First-principles data

* PrW2Si2C (1 1 3) surface in P4/mmm: r2SCAN meta-GGA E_surf 1.75 J/m^2
* Cs2LiBiO3 in P213, (100) surface: r2SCAN meta-GGA E_surf 0.33 J/m^2
* Fe5AlB2 (1 1 4) surface in I4/mcm: r2SCAN meta-GGA E_surf 2.23 J/m^2
* MgMnGe3O8 (11-20) surface in P6_3mc: r2SCAN+U E_surf 1.06 J/m^2